Calculated properties

* Zr4GaC2 in Cmcm: r²SCAN density 6.60 g cm⁻³, E$_{hull}$ (compound itself excluded from the hull) 30 meV/atom, cohesive energy 6.66 eV/atom, DOS(E$_F$) 0.47 per eV per atom
* NaTa$_3$O$_8$ in Ibam, orthorhombic: r²SCAN density 8.71 g cm⁻³, E$_{hull}$ (compound itself excluded from the hull) 7 meV/atom, cohesive energy 6.96 eV/atom
* KCr(PO$_4$)F in Pna2$_1$, orthorhombic: r²SCAN+U density 3.20 g cm⁻³, E$_{hull}$ (compound itself excluded from the hull) -33 meV/atom
* ScTi in P-6m2, hexagonal, non-spin-polarized: r²SCAN+rVV10 density 3.78 g cm⁻³, cohesive energy 4.43 eV/atom, DOS(E$_F$) 1.383 per eV per atom
* NiGeO3 in R-3: r²SCAN+U+rVV10 density 6.23 g cm⁻³, E$_{hull}$ (compound itself excluded from the hull) 24 meV/atom
* Mg$_5$Au$_2$Cd$_4$ in C2/m, monoclinic: r²SCAN density 7.36 g cm⁻³, E$_{hull}$ (compound itself excluded from the hull) 21 meV/atom, cohesive energy 2.07 eV/atom, DOS(E$_F$) 0.28 per eV per atom
* Mn5Ga2Si in I4/mmm: r²SCAN density 7.15 g cm⁻³, E$_{hull}$ (compound itself excluded from the hull) 47 meV/atom, cohesive energy 3.52 eV/atom, DOS(E$_F$) 0.45 per eV per atom
* Na$_2$BSO$_4$F$_3$ in P-1, triclinic: r²SCAN+rVV10 density 2.78 g cm⁻³, E$_{hull}$ (compound itself excluded from the hull) -18 meV/atom, cohesive energy 4.80 eV/atom
* brannerite-type manganese metavanadate in C2/m, monoclinic: r²SCAN density 4.18 g cm⁻³, E$_{hull}$ (compound itself excluded from the hull) -15 meV/atom, cohesive energy 5.75 eV/atom
* ThPtGa$_3$ in I4mm, tetragonal: r²SCAN density 10.90 g cm⁻³, E$_{hull}$ (compound itself excluded from the hull) -45 meV/atom, cohesive energy 4.88 eV/atom, DOS(E$_F$) 0.23 per eV per atom
* NiIrO$_4$ in Cmmm, orthorhombic: r²SCAN+U density 8.41 g cm⁻³, E$_{hull}$ (compound itself excluded from the hull) -5 meV/atom, DOS(E$_F$) 0.25 per eV per atom
* Cd$_2$PbAs$_4$ in Pnma, orthorhombic: r²SCAN density 6.42 g cm⁻³, E$_{hull}$ (compound itself excluded from the hull) 58 meV/atom, cohesive energy 2.44 eV/atom
* Cu$_2$MgSiTeSe$_3$ in Cm, monoclinic: r²SCAN+rVV10 density 4.91 g cm⁻³, E$_{hull}$ (compound itself excluded from the hull) 57 meV/atom, cohesive energy 3.72 eV/atom
* ordered Ba$_{0.5}$Sr$_{0.5}$MoO$_3$ in Fm-3m, cubic: r²SCAN density 6.54 g cm⁻³, E$_{hull}$ (compound itself excluded from the hull) 5 meV/atom, cohesive energy 5.85 eV/atom, DOS(E$_F$) 0.29 per eV per atom
* CuPt-ordered Ga$_{0.5}$Al$_{0.5}$As: r²SCAN+rVV10 density 4.52 g cm⁻³, E$_{hull}$ (compound itself excluded from the hull) 3 meV/atom, cohesive energy 3.75 eV/atom
* CaLa$_2$Ni$_6$ in P-3m1, trigonal: r²SCAN density 7.81 g cm⁻³, E$_{hull}$ (compound itself excluded from the hull) 20 meV/atom, cohesive energy 4.43 eV/atom, DOS(E$_F$) 0.68 per eV per atom